First-principles data

r2SCAN+rVV10 gives GeSb in P-3m1 an E_exf of 19.3 meV/Å², an E_exf per atom of 72 meV/atom and a monolayer E_vac − E_VBM of 5.10 eV.
r²SCAN gives the (310) V₈Mn surface in I4/mmm (half a layer of V₂Mn termination above 3 V) a work function φ of 3.75 eV.
r2SCAN with HSE06 band edges predicts that interstitial H in scheelite-type SrMoO4 in I41/a (in the growth that favours it most) has a charge-state +1 formation energy (E_F at the VB maximum) of -1.92 eV, a charge-state 0 formation energy (E_F at the VB maximum) of 1.99 eV and a charge-state -1 formation energy (E_F at the VB maximum) of 6.59 eV.
r²SCAN gives the (10-10) LaMgCu₂ surface in P6₃/mmc (half a layer of Mg termination above LaCu₂) a work function φ of 3.26 eV.